Simulation summary

Q: What does MACE-MPA-0+D3(BJ) (machine-learned potential) give for Al3InO6 (space group Pc)?
A: The incompressibility is 219 GPa.

Task: estimate the PBEsol result for ordered LaBr0.5Cl2.5 (space group Pm, No. 6).
Answer: incompressibility 35 GPa

Task: estimate the PET-OMAD-S (machine-learned potential) result for Hf2Ta2NbC5 (space group R-3m, No. 166).
Answer: incompressibility 269 GPa

Task: estimate the PBE+D3 result for BiSbSeTe2 (space group R3m).
Answer: incompressibility 43 GPa

Task: estimate the PET-OMat-S (machine-learned potential) result for ordered Mg3Sb1.5As0.5 (space group R-3m, No. 166).
Answer: incompressibility 39 GPa

Q: What does PBE+D3(BJ) give for TiSnSSe3 (space group Pm, No. 6)?
A: The incompressibility is 33 GPa.

Q: What does GFN1-xTB (tight binding) give for zinc-blende AlP?
A: The incompressibility is 68 GPa.
In the lab, it shows a bulk modulus of 95 GPa.

Task: estimate the PET-OMAD-S (machine-learned potential) result for ordered Si0.5Sn0.125Ge0.375 (space group Pm-3m, No. 221).
Answer: incompressibility 83 GPa

Task: estimate the SevenNet-l3i5 (machine-learned potential) result for CrFeNi4S8 (space group F-43m, No. 216).
Answer: incompressibility 114 GPa

Q: What does PET-OMAD-S (machine-learned potential) give for ordered Ba0.5Sr0.5Pb3 (space group Fm-3m, No. 225)?
A: The incompressibility is 36 GPa.

Q: What does PET-OMAD-S (machine-learned potential) give for Ti3Nb3Al2C4 (space group P3m1, No. 156)?
A: The incompressibility is 163 GPa.

Q: What does Stillinger-Weber (force field) give for Cd6Te4SSe (space group Cm, No. 8)?
A: The incompressibility is 46 GPa.

Q: What does MACE-MPA-0 (machine-learned potential) give for Sr2ZrSnO6 (space group Fm-3m)?
A: The incompressibility is 148 GPa.

Q: What does PET-OMat-S (machine-learned potential) give for Na3BSe3 (space group C2/c, No. 15)?
A: The incompressibility is 16 GPa.

Q: What does PET-MAD-S 1.6 (machine-learned potential) give for ordered In0.8Ga0.2P (space group Imm2, No. 44)?
A: The incompressibility is 66 GPa.

Q: What does PET-OMAD-S (machine-learned potential) give for Sc2GaAl3N6 (space group C2/m, No. 12)?
A: The incompressibility is 218 GPa.

Q: What does MACE-MPA-0+D3(BJ) (machine-learned potential) give for Hf2ZrS2Se4 (space group Cm, No. 8)?
A: The incompressibility is 36 GPa.

Task: estimate the MACE-MPA-0 (machine-learned potential) result for CaZnCu4O6 (space group Pmm2, No. 25).
Answer: incompressibility 75 GPa

Task: estimate the PBEsol result for InAlBN3 (space group Cm, No. 8).
Answer: incompressibility 162 GPa

Task: estimate the r²SCAN result for Ge3C (space group P-4m2, No. 115).
Answer: incompressibility 105 GPa

Task: estimate the PBE result for AgCu5I6 (space group Pm, No. 6).
Answer: incompressibility 36 GPa

Q: What does PET-MAD-S 1.6 (machine-learned potential) give for ordered In0.25Ga0.5Al0.25Sb (space group Ima2, No. 46)?
A: The incompressibility is 47 GPa.

Q: What does PBEsol give for Tl3InGa2C3 (space group P-62m, No. 189)?
A: The incompressibility is 70 GPa.

Q: What does PET-OMAD-S (machine-learned potential) give for ordered Ta0.5Nb0.5N (space group P-6m2, No. 187)?
A: The incompressibility is 305 GPa.

Task: estimate the SevenNet-0+D3(BJ) (machine-learned potential) result for Sb4Se5S (space group Pmn21).
Answer: incompressibility 29 GPa

Task: estimate the r²SCAN+D3(BJ)-ATM result for LaSi2TaO8 (space group I-4m2, No. 119).
Answer: incompressibility 202 GPa

Task: estimate the MACE-MPA-0 (machine-learned potential) result for Li2N2S3O3 (space group C2, No. 5).
Answer: incompressibility 22 GPa

Q: What does PBEsol give for ordered AlAs0.5Sb0.5 (space group Pmm2, No. 25)?
A: The incompressibility is 61 GPa.

Task: estimate the PBE result for NiCuAl2 (space group P4/mmm, No. 123).
Answer: incompressibility 139 GPa

Q: What does r²SCAN give for ilmenite-type LiNbO3 (space group R-3, No. 148)?
A: The incompressibility is 91 GPa.
When LiNbO3 (R3c) is measured, the bulk modulus is 112 GPa.

Q: What does MACE-MPA-0 (machine-learned potential) give for Si3GeSn2 (space group I-4m2, No. 119)?
A: The incompressibility is 68 GPa.

Task: estimate the MACE-MPA-0 (machine-learned potential) result for ordered CdGe0.5Si0.5O3 (space group R3, No. 146).
Answer: incompressibility 152 GPa